Simulation summary

r2SCAN meta-GGA gives an O atom (bonded to 2 In and 1 Zn; 3.23 Å from the defect) at interstitial H (charge +1; as a hydroxyl; nearest metals Zn at 2.5 Å, In at 2.6 Å, In at 2.6 Å, In at 2.7 Å and In at 3.1 Å) in amorphous oxide of In and Zn in the atomic ratio 1:1 (remark: not checked against measurements; a learned potential made the glass; includes a lasting rearrangement of the glass; without the cell's charged background, about 0.2 eV higher per unit of positive charge; with the core hole its sign may differ) an initial-state O 1s binding-energy shift (relative to its element's mean in the defect-free film) of -0.24 eV and an initial-state O 1s binding-energy shift (relative to the same atom without the defect) of -0.20 eV.
PBEsol ΔSCF on r2SCAN+rVV10 geometries predicts that a surface Hf atom (bonded to 5 O and N, and to N of the adsorbate; 1.2 Å below the adsorbate-free surface's top heavy atom) beside reacted Sn(NMe2)4 (turned into C8H25N4Sn (with H from the slab, on Hf and N)) on aminated monoclinic HfO2(001) (bridging NH2: 3.8 nm⁻², bridging OH: 3.8 nm⁻²) (coverage 0.95 × 10¹⁴ cm⁻²) (remark: its lab check passed, but had no case like this; the surface is metastable, as it has a lower form; its calibration, in a metal, may not carry over; other products may be lower; less sure for a transition metal in a compound) has a core-level Hf 4f7/2 binding energy (from the vacuum level of the adsorbate-free surface, calibrated to one measured line) of 20.33 eV.